First-principles data

clean Mo(110) vs. a-Si3N4 bearing 4.3 NH2/nm² and 4.3 NH/nm², initial uptake of MoCl5 after the inhibitor aniline (100 Pa; a full layer wherever it stays), gas-phase precursor at a pressure of 10 Pa | transition-state theory on optB88-vdW//r2SCAN+rVV10 (no better than guessing on published processes) (remark: r2SCAN+rVV10 missed its lab check on sticking probabilities; first steps on ideal surfaces, not a film's selectivity; one patch of a glass that a learned potential made; the slab has a lower form; this approach missed its lab check on selectivity; uptake on Si3N4 may be too high) | base-10 logarithm of the uptake rate on Mo(110) relative to Si3N4 at 250 °C: 0.0 | base-10 logarithm of the uptake rate on Mo(110) relative to Si3N4 at 550 °C: -1.6